| compound | symmetry | system | measured | theory | onset of strong absorption (10 per μm) [eV] | reflectance at 589 nm [%] | refractive index at 589 nm | extinction coefficient at 589 nm | refractive index at 193 nm | extinction coefficient at 193 nm |
|---|---|---|---|---|---|---|---|---|---|---|
| Ti4Co3IrSb4 | P-43m | - | - | mBJ | 1.745 | 60.40 | 6.153 | 3.314 | 1.599 | 2.009 |
| ZnSb$_2$SeSCl$_2$ | #8 | - | - | r2SCANh | 2.823 | 28.68 | 3.306 | 0.020 | 1.732 | 2.120 |
| BaSrTl$_2$I$_6$ | #146 | [0001] axis strained uniaxially by +4.5% | - | r²SCAN | 4.145 | 12.02 | 2.062 | 0.000 | 1.496 | 1.363 |
| AgAlGeS$_4$ | #82 | - | - | TASK | 3.806 | 15.35 | 2.288 | 0.000 | 2.624 | 1.385 |
| wurtzite-derived Mg$_2$PN$_3$ | - | [001] axis strained uniaxially by +1.5% | - | N12 | 5.215 | 12.73 | 2.110 | 0.000 | 2.676 | 0.980 |
| reidite (zirconium silicate) | #88 | at a pressure of 4 GPa | ZrSiO4 (zircon, I41/amd) at ambient pressure: refractive index = 1.952 (at 589 nm, single value for anisotropic crystal) | r²SCAN | 4.998 | 12.16 | 2.071 | 0.000 | 2.639 | 0.479 |
| YO2 | C2/m | - | - | MS-PBEl | 4.699 | 11.67 | 2.038 | 0.000 | 2.430 | 0.438 |
| stannite copper zinc germanium sulfide | #121 | under +4.5% shear between [001] and [100] | unstrained Cu2ZnGeS4 (phase not stated): refractive index = 2.65 (at 886 nm, at photon energy 1.4 eV) | r²SCAN | 1.840 | 26.46 | 2.972 | 0.624 | 2.435 | 1.565 |